{"compound": "YWN3", "space_group": "Pmc21", "method": "DFT (r2SCAN)", "maximum longitudinal piezoelectric modulus e [C/m²]": 3.41, "maximum d_33 over all directions [pC/N]": 20.7, "max. piezo charge constant d (shear mode) [pC/N]": 18.3, "magnitude of d_h [pC/N]": 14.0, "largest longitudinal open-circuit electric field per unit uniaxial stress [mV m/N]": 100, "max. coupling kt² [%]": 29.2}
{"compound": "Zr2TiPd4Sb4", "space_group": "I-42m", "method": "DFT (r2SCAN)", "maximum longitudinal piezoelectric modulus e [C/m²]": 0.00, "maximum d_33 over all directions [pC/N]": 0.0, "max. piezo charge constant d (shear mode) [pC/N]": 0.3, "magnitude of d_h [pC/N]": 0.0, "largest longitudinal open-circuit electric field per unit uniaxial stress [mV m/N]": 0.1, "max. coupling kt² [%]": 0.0}
{"compound": "disodium hexafluorotitanate", "space_group": "P321, trigonal", "method": "DFT (r2SCAN)", "maximum longitudinal piezoelectric modulus e [C/m²]": 0.06, "maximum d_33 over all directions [pC/N]": 1.8, "max. piezo charge constant d (shear mode) [pC/N]": 5.5, "magnitude of d_h [pC/N]": 0.0, "largest longitudinal open-circuit electric field per unit uniaxial stress [mV m/N]": 36.0, "max. coupling kt² [%]": 0.1}
{"compound": "CuAlCl4", "space_group": "Pna21", "method": "r²SCAN+rVV10 and r²SCAN", "maximum longitudinal piezoelectric modulus e [C/m²]": 0.18, "maximum d_33 over all directions [pC/N]": 6.4, "max. piezo charge constant d (shear mode) [pC/N]": 12.3, "magnitude of d_h [pC/N]": 2.2, "largest longitudinal open-circuit electric field per unit uniaxial stress [mV m/N]": 153, "max. coupling kt² [%]": 2.1}
{"compound": "O7 Re1 Y3", "space_group": "C2221, orthorhombic", "method": "r²SCAN and HSE06", "maximum longitudinal piezoelectric modulus e [C/m²]": 0.03, "maximum d_33 over all directions [pC/N]": 0.2, "max. piezo charge constant d (shear mode) [pC/N]": 0.9, "magnitude of d_h [pC/N]": 0.0, "largest longitudinal open-circuit electric field per unit uniaxial stress [mV m/N]": 1.2, "max. coupling kt² [%]": 0.0}
{"compound": "I-Cu2WS4", "space_group": "I-42m", "method": "r²SCAN+rVV10 and r²SCAN", "maximum longitudinal piezoelectric modulus e [C/m²]": 0.02, "maximum d_33 over all directions [pC/N]": 1.0, "max. piezo charge constant d (shear mode) [pC/N]": 3.3, "magnitude of d_h [pC/N]": 0.0, "largest longitudinal open-circuit electric field per unit uniaxial stress [mV m/N]": 17.9, "max. coupling kt² [%]": 0.0}
{"compound": "barium indium oxide", "space_group": "Pmm2, orthorhombic", "method": "DFT (r2SCAN)", "maximum longitudinal piezoelectric modulus e [C/m²]": 0.62, "maximum d_33 over all directions [pC/N]": 6.7, "max. piezo charge constant d (shear mode) [pC/N]": 12.1, "magnitude of d_h [pC/N]": 0.1, "largest longitudinal open-circuit electric field per unit uniaxial stress [mV m/N]": 44.8, "max. coupling kt² [%]": 1.6}
{"compound": "ZnGaAlSe4", "space_group": "I-4", "method": "DFT (r2SCAN)", "maximum longitudinal piezoelectric modulus e [C/m²]": 0.09, "maximum d_33 over all directions [pC/N]": 1.2, "max. piezo charge constant d (shear mode) [pC/N]": 2.6, "magnitude of d_h [pC/N]": 0.0, "largest longitudinal open-circuit electric field per unit uniaxial stress [mV m/N]": 14.6, "max. coupling kt² [%]": 0.1}